crystal, symmetry, system, method, heat of formation [eV per atom]
V₀.₁₃₃Hg₀.₈₆₇Se, #216, disordered solid solution, r²SCAN+rVV10, -0.28